Computed values

Compound & Case & Functional & Partial charge on Ta from IAO population analysis [e] & Σq_IAO over the HPO4 ligand [e] & Σq_IAO over the H2PO4 ligand [e] & Average OH ligand charge (IAO) [e] & IAO partial charge of the most positively charged hydrogen atom [e] \\
\hline
[Ta(HPO4)(H2PO4)(OH)3]⁻ in aqueous solution & distorted octahedral, singlet, ligand bound by 3 phosphoryl O, protonated at phosphoryl O ×3; ligand, in any protonation state: phosphate & ωB97M-V/SMD//B3LYP-D4 with no outer waters & 1.97 & -1.20 & -0.71 & -0.35 & 0.440 \\